Computed values

| Compound | Space group | Theory | Result |
|---|---|---|---|
| Al₂TaBiO₈ (aluminum tantalum bismuth oxide) | No. 3 | PBE0@PBE | calculated E_g^dir 3.941 eV |
| Ba₃BPO₃ | No. 194 | r²SCAN+rVV10 | E_f -2.5 eV per atom |